Calculated properties

the gas-phase protolysis IrCl3 + HCOOH → Ir(HCOO)Cl2 + HCl was studied in r²SCAN-D4//ωB97X-D3(BJ) (remark: the same calculation in ωB97M-V missed its lab check on activation energies; strong spin-orbit coupling is left out), where its activation enthalpy at 298 K relative to the separated reactants on the triplet surface equals -14.6 kJ mol⁻¹. the insertion reaction SiF₄ + GeH₂ → GeH₂FSiF₃ in the gas phase was studied in PBE0-D3(BJ)//ωB97X-D3(BJ) (remark: the same calculation in ωB97M-V missed its lab check on activation energies), where its ΔH‡ (298 K, singlet path, vs. separated reactants) equals 28.8 kJ mol⁻¹. Within CCSD(T)//ωB97X-D3(BJ), the gas-phase abstraction GeH4 + CF3 → GeH3 + CHF3 (remark: the same calculation in ωB97M-V missed its lab check on activation energies; its basis overbinds saddles with such heavy atoms, so the barrier is probably too low) is found to have an activation enthalpy at 298 K relative to the separated reactants on the doublet surface of 15.3 kJ mol⁻¹. Within PW6B95-D3(BJ)//ωB97X-D3(BJ), the gas-phase ligand exchange Rh(Me-amd)(CO)2 + Si2H6 → RhH(CO)2 + CH3NC(CH3)N(CH3)SiH2SiH3 (Me-amd: N,N'-dimethylacetamidinate) (remark: not checked against measurements; the saddle lies below the separated products) is found to have a ΔH‡ (298 K, singlet path, vs. separated reactants) of 36.2 kJ mol⁻¹. the gas-phase protolysis TaH2Cl3 + H2 → TaH3Cl2 + HCl was studied in r²SCAN-D4//ωB97X-D3(BJ) (remark: the same calculation in ωB97M-V missed its lab check on activation energies; the saddle lies below the separated products), where its ΔH‡ (298 K, singlet path, vs. separated reactants) equals 137.0 kJ mol⁻¹. the gas-phase reaction Ru(C2H5)Cp(CO)2 + Si(OH)(NH2)3 → Ru(OSi(NH2)3)Cp(CO)2 + C2H6 (second reactant: a molecular model of a silanol on nitride; surface modeled: silicon nitride) was studied in r²SCAN-D4//ωB97X-D3(BJ) (remark: not checked against measurements; another of the model's groups binds in the highest saddle, which may lie too low), where its ΔH‡ (298 K, singlet path, vs. separated reactants) equals 128.0 kJ mol⁻¹. the gas-phase reaction Ni(CH₂CHCH₂)₂ + HBr → Ni(CH₂CHCH₂)Br + CH₃CHCH₂ was studied in PW6B95-D3(BJ)//ωB97X-D3(BJ) (remark: the same calculation in ωB97M-V missed its lab check on activation energies), where its ΔH‡ (298 K, singlet path, vs. separated reactants) equals 22.5 kJ mol⁻¹. Within ωB97M-V//ωB97X-D3(BJ), the gas-phase abstraction Ru(EtCp)(dmpd) + F → Ru(CH3C(CH2)CHC(CH2)CH2)(EtCp) + HF (dmpd: 2,4-dimethylpentadienyl) (remark: this method missed its lab check on activation energies) is found to have an activation enthalpy at 298 K relative to the separated reactants on the doublet surface of -123.7 kJ mol⁻¹. Within PBE0-D3(BJ)//ωB97X-D3(BJ), the gas-phase protolysis Sc(Me-amd)3 + H2O2 → Sc(Me-amd)2(OOH) + HMe-amd (HMe-amd: N,N'-dimethylacetamidine, Me-amd: N,N'-dimethylacetamidinate) (remark: the same calculation in ωB97M-V missed its lab check on activation energies; the saddle lies below the separated products) is found to have a ΔH‡ (298 K, singlet path, vs. separated reactants) of -57.4 kJ mol⁻¹. Within PW6B95-D3(BJ)//ωB97X-D3(BJ), the gas-phase protolysis Pt(CH3)CpF2 + HF → PtCpF3 + CH4 (remark: the same calculation in ωB97M-V missed its lab check on activation energies) is found to have a ΔH‡ (298 K, singlet path, vs. separated reactants) of 202.5 kJ mol⁻¹. Within PW6B95-D3(BJ)//ωB97X-D3(BJ), the silylation channel of the gas-phase GeH₄ + Si₂Cl₆ reaction leading to GeH₃SiCl₃ + SiHCl₃ (remark: not checked against measurements) is found to have a ΔH‡ (298 K, singlet path, vs. separated reactants) of 250.1 kJ mol⁻¹. the gas-phase reaction of CuCl with GeH₃ to give atomic copper and GeH₃Cl was studied in ωB97M-V//ωB97X-D3(BJ) (remark: this method missed its lab check on activation energies), where its activation enthalpy at 298 K relative to the separated reactants on the doublet surface equals -28.3 kJ mol⁻¹. Within ωB97M-V//ωB97X-D3(BJ), the gas-phase ligand exchange Rh(hfac)(CO)2 + SiH2I2 → RhI(CO)2 + SiH2IOC(CF3)(CHC(CF3)(O)) (hfac: hexafluoroacetylacetonate) (remark: not checked against measurements; the saddle lies below the separated products) is found to have a ΔH‡ (298 K, singlet path, vs. separated reactants) of 65.6 kJ mol⁻¹. the gas-phase silylation Ni(tmeda)Cl2 + SiH4 → Ni(tmeda)(SiH3)Cl + HCl (tmeda: tetramethylethylenediamine) was studied in r²SCAN-D4//ωB97X-D3(BJ) (remark: not checked against measurements; the saddle lies below the separated products), where its ΔH‡ (298 K, singlet path, vs. separated reactants) equals 96.6 kJ mol⁻¹. Within ωB97M-V//ωB97X-D3(BJ), the gas-phase reaction MoCp2 + Si(NH2)(OSiH3)3 → MoH(NHSi(OSiH3)3)Cp2 (second reactant: a molecular model of an amino group on oxide; surface modeled: silicon oxynitride) (remark: not checked against measurements) is found to have an activation enthalpy at 298 K relative to the separated reactants on the triplet surface of 132.9 kJ mol⁻¹. Within PW6B95-D3(BJ)//ωB97X-D3(BJ), the gas-phase reaction WOF₂I₂ + HI → WOFI₃ + HF (remark: the same calculation in ωB97M-V missed its lab check on activation energies) is found to have a ΔH‡ (298 K, singlet path, vs. separated reactants) of 59.1 kJ mol⁻¹. the gas-phase protolysis Rh(EtCp)(CO)2 + N2H4 → Rh(NH2NH)(CO)2 + EtCpH (EtCpH: 1-ethylcyclopentadiene) was studied in r²SCAN-D4//ωB97X-D3(BJ) (remark: the same calculation in ωB97M-V missed its lab check on activation energies), where its ΔH‡ (298 K, singlet path, vs. separated reactants) equals 88.0 kJ mol⁻¹. the gas-phase oxidative addition TaHCp2 + CH4 → TaH2(CH3)Cp2 was studied in r²SCAN-D4//ωB97X-D3(BJ) (remark: the same calculation in ωB97M-V missed its lab check on activation energies; strong spin-orbit coupling is left out), where its ΔH‡ (298 K, singlet path, vs. separated reactants) equals 26.9 kJ mol⁻¹. the gas-phase protolysis Rh(C2H4)2Cp + PH3 → Rh(C2H4)2(PH2) + CpH was studied in PBE0-D3(BJ)//ωB97X-D3(BJ) (remark: the same calculation in ωB97M-V missed its lab check on activation energies), where its ΔH‡ (298 K, singlet path, vs. separated reactants) equals 113.8 kJ mol⁻¹. the gas-phase protolysis Hf(N(CH3)2)3Cp + N2H4 → Hf(N(CH3)2)3(NH2NH) + CpH was studied in PW6B95-D3(BJ)//ωB97X-D3(BJ) (remark: the same calculation in ωB97M-V missed its lab check on activation energies), where its ΔH‡ (298 K, singlet path, vs. separated reactants) equals 81.9 kJ mol⁻¹. Within PBE0-D3(BJ)//ωB97X-D3(BJ), the gas-phase oxidative addition Ru(C2H5)Cp(CO) + PH3 → RuH(C2H5)(PH2)Cp(CO) (remark: the same calculation in ωB97M-V missed its lab check on activation energies) is found to have a ΔH‡ (298 K, singlet path, vs. separated reactants) of -3.4 kJ mol⁻¹. the silylation channel of the gas-phase RhCl₃ + SiHCl₃ reaction leading to Rh(SiCl₃)Cl₂ + HCl was studied in PBE0-D3(BJ)//ωB97X-D3(BJ) (remark: not checked against measurements; a ground state's spin is unsure), where its ΔH‡ (298 K, singlet path, vs. separated reactants) equals -69.1 kJ mol⁻¹. Within CCSD(T)//ωB97X-D3(BJ), the bimolecular gas-phase exchange MoF₆ + GeH₄ → MoHF₅ + GeH₃F (remark: not checked against measurements; its basis overbinds saddles with such heavy atoms, so the barrier is probably too low) is found to have a ΔH‡ (298 K, singlet path, vs. separated reactants) of 111.8 kJ mol⁻¹. Within PBE0-D3(BJ)//ωB97X-D3(BJ), the gas-phase abstraction Ru(CH2CHCH2)2(cod) + H → Ru(cyclo[CH2CH2CHCHCH2CHCHCH])(CH2CHCH2)2 + H2 (cod: 1,5-cyclooctadiene) (remark: the same calculation in ωB97M-V missed its lab check on activation energies) is found to have an activation enthalpy at 298 K relative to the separated reactants on the doublet surface of 0.4 kJ mol⁻¹.